| formula | space group | system | functional | shortest Pb–O bond length, q = 0 [angstrom] | Pb off-site displacement, q = 0 [angstrom] | shortest Pb–O bond length, q = -2 [angstrom] | Pb off-site displacement, q = -2 [angstrom] |
|---|---|---|---|---|---|---|---|
| ceria (CeO2) | Fm-3m | lead dopant on a cerium site | DD-RSH-CAM | 2.32 | 0.00 | 2.55 | 0.00 |